[optB86b-vdW] a bilayer of H-MoSTe (Te-Mo-S from the bottom) on MoSe2 in AbA CbC stacking, sites lettered from the bottom, anions in capitals, strained to a common lattice (remark: not checked against measurements): electrostatic potential offset between vacuum plateaus (top minus bottom) = -1292.5 mV, interlayer shear mode frequency in the rigid-layer approximation = 9.3 cm⁻¹, layer-breathing phonon frequency with the layers treated as rigid = 26.4 cm⁻¹
[r2SCAN meta-GGA] S substituting for Si at the coincidence interface of C54 TiSi2(001) with Si-terminated 3C-SiC(111), one solute atom per 0.59 nm², matched at 3:7 surface cells, rotated by 10.7°, SiC strained by 1.6% and 1%, with a the shortest axis and c the longest (remark: this method missed its lab check; an idealized interface, with no sites tried inside the SiC): free-surface minus interface segregation energy per solute atom (Rice-Wang, negative = embrittling), with the solute on the TiSi2 fracture surface = -1.17 eV, change in ideal work of separation per unit area on solute segregation, solute remaining on the TiSi2 surface = -0.32 J/m²
[DD-r²SCAN] corundum (Al2O3), substitutional Mg on the Al site complexed with substitutional F on the O site, ground-state configuration in each charge state (remark: not checked against measurements): (+1/0) charge transition level above the VBM = 1.28 eV, ∂(ε(+1/0) − E_VBM)/∂P = -9 meV/GPa, shift per unit pressure of the (+1/0) trap depth measured from the conduction band edge, E_C − E_T = 59 meV/GPa
[DFT-LDA] Ba-doped polar orthorhombic Hf0.5Zr0.5O2 (Pca2₁) with Ba on 3.12% of cation sites and charge-compensating vacancies on 1.56% of O sites, (111) layer strained biaxially by -1%, random alloy modelled by a single Zr16Hf15BaO63 SQS, no domain walls, long axis as 1 and polarization direction as 3, fluorite taken as the nonpolar reference (remark: not checked against measurements): d33,f along the film normal = -2.89 pm/V
[ωB97M-V/SMD//B3LYP-D4 with 12 explicit outer waters] aqueous-phase [Cu(C6H4O2)(OH)(H2O)]−, square planar, doublet, ligand bound by 2 phenolic O; ligand, in any protonation state: catecholate: total intrinsic atomic orbital (IAO) charge on the outer waters = -0.33 e
[PBE0-D3(BJ)/SMD//B3LYP-D4] aqueous cleavage of the Si-O bond of SiH3-OSiH3 (a cluster model of hydrogen silsesquioxane) by water (helped by H3PO4), microsolvated by 3 additional H2O, c(etchant) = 1 mol/L, direct path without an adduct (remark: this method missed its lab check): effective activation Gibbs energy at 25 °C (maximum rise above the lowest preceding minimum, reactants included) = 70.1 kJ mol⁻¹, base-10 logarithm of the per-bond Eyring rate in s⁻¹ at 25 °C and an etchant concentration of 1 mol L⁻¹ = 0.5
[r²SCAN+rVV10//rev-vdW-DF2] the reaction MoCp(CO)2(NO)(g) + 14/5 CH3OH(g) → Mo(s) + 3/5 CpH(g) + 29/5 HCHO(g) + HCN(g) (remark: this method missed its lab check, putting depositions too far uphill): reaction energy from total electronic energies = 5.76 eV, Gibbs free energy of reaction at 200 °C and 1 bar partial pressure of each gas = 2.62 eV, Gibbs free energy of reaction at 300 °C and 1 bar partial pressure of each gas = 2.08 eV, Gibbs free energy of reaction at 400 °C and 1 bar partial pressure of each gas = 1.54 eV
[r²SCAN with spin–orbit coupling + a Boltzmann size-effect model] InAg2Mg (Fm-3m), orientation-averaged, single crystal, diffuse surface scattering (p = 0) (remark: not checked against measurements; its bulk resistivity comes from a calculation that missed its lab check; the lattice has imaginary phonons at 295 K in one or more functionals): ρ_film (5 nm, 295 K) = 17.3 μΩ-cm, ρ_film (10 nm, 295 K) = 12.1 μΩ-cm, ρ_film (20 nm, 295 K) = 9.27 μΩ-cm, ρ_film (50 nm, 295 K) = 7.41 μΩ-cm
[PBE0-D3(BJ)] gas-phase reaction TeH(NHMe) → TeH + NHMe (remark: not checked against measurements; spin-orbit coupling is treated only roughly): bond dissociation enthalpy (BDE) at 298 K = 182.8 kJ mol⁻¹, reaction entropy at 298 K and 1 bar = 149 J/(mol K)
[transition-state theory on r²SCAN+rVV10] amorphous HfO2 surface with an OH density of 6.7 nm⁻², reaction OH* + imidazole → N2C3H3* + H2O, at a gas pressure of 10 Pa, in a 1.19 nm² simulation cell (remark: this method missed its lab check on sticking probabilities; an upper limit; one patch of a glass that a learned potential made; other bonds change too; the product can fall back, so it assumes a further step that takes 1 s; with estimated vibrations): log10 of the net turnover frequency in s⁻¹ at 150 °C, neglecting competing reactions = -6.3, log10 of the net turnover frequency in s⁻¹ at 250 °C, neglecting competing reactions = -2.5, log10 of the net turnover frequency in s⁻¹ at 350 °C, neglecting competing reactions = -1.1, log10 of the net turnover frequency in s⁻¹ at 450 °C, neglecting competing reactions = -0.4
[r²SCAN+rVV10] antipolar o-ZrO2 (100) film (Pbca, freestanding, 6 cation layers thick), Miller indices referred to a 10.1 × 5.3 × 5.1 Å cell, NH substituted for O, 2 per 27 Å² surface cell on each side (remark: the same calculation in HSE06 missed its lab check; sensitive to the arrangement of H; the k-mesh can miss a band edge): mean bulk-based ionization potential (IP) of the top and bottom surfaces = 6.30 eV
[HSE06 on r²SCAN geometries] non-crystalline InGaZnO4 formed by cooling at 3 kelvin per picosecond, O atom (bonded to 3 Ga; 3.20 Å from the defect) at an O vacancy (charge +2; the missing O was bonded to 2 In, 1 Ga and 1 Zn; nearest metals In at 2.4 Å, In at 2.5 Å, Zn at 2.5 Å, Ga at 2.9 Å and Ga at 3.4 Å) (remark: such values missed their lab check; a learned potential made the glass): C_Q (e²qQ/h) of ¹⁷O = 6.29 MHz
[ωB97M-V//r²SCAN+rVV10] SiH2Cl2/fluorinated rutile-TiO2(110) (F_t 5.2 nm⁻², F_br 5.2 nm⁻²), molecular adsorbate, areal density 0.87 nm⁻² (remark: not checked against measurements; depends on the slab's thickness; the surface is metastable, as it has a lower form; at best metastable, as a reacted form is lower in r2SCAN+rVV10): E_ads (negative for stable adsorption) = -0.36 eV
[binary-encounter-Bethe (BEB) theory on Hartree-Fock orbitals with an ωB97M-V threshold] gaseous MoCp2H2, name: bis(cyclopentadienyl)dihydridomolybdenum (remark: not checked against measurements; Hartree-Fock's electronic state may differ from DFT's): σ_ion (total, electron impact, 50 eV) = 27.2 Å², σ_ion (total, electron impact, 70 eV) = 28.5 Å², σ_ion (total, electron impact, 100 eV) = 27.5 Å², σ_ion (total, electron impact, 200 eV) = 21.6 Å², σ_ion (total, electron impact, 500 eV) = 12.6 Å², σ_ion (total, electron impact, 1000 eV) = 7.64 Å²
[a mean-field microkinetic model on rev-vdW-DF2 (worse than guessing on published processes)] thermal ALD of Al3Ti on Al-terminated Al3Ti(110) from TiCpCl3, then AlH(CH3)2, doses: 10 Pa for 2 s then 100 Pa for 10 s, with 5 s purges (remark: this model missed its lab check; the model has no sink for the precursor's carbon, so any that stays limits growth; the cycles deposit an excess of the co-reactant's metal, with solid C favoured; the co-reactant alone keeps depositing its own metal): net Al gain per ALD cycle at a substrate temperature of 400 °C = 1300 atoms/nm², net Ti gain per ALD cycle at a substrate temperature of 400 °C = 0.00 atoms/nm²
[r²SCAN with spin–orbit coupling + Boltzmann transport with a constant mean free path] LaNiGa (P21/c), r2SCAN structure, axes a < b < c (remark: not checked against measurements): [ρ(B) − ρ(0)]/ρ(0) (orbital, B ⊥ J, mean of three axes, Bλ = 100 T nm) = 3.1 %, [ρ(B) − ρ(0)]/ρ(0) (orbital, B ⊥ J, mean of three axes, Bλ = 1000 T nm) = 87 %, longitudinal orbital MR ratio [ρ(B) − ρ(0)]/ρ(0) at Bℓ = 100 T nm, three-axis mean = 1.2 %, longitudinal orbital MR ratio [ρ(B) − ρ(0)]/ρ(0) at Bℓ = 1000 T nm, three-axis mean = 21 %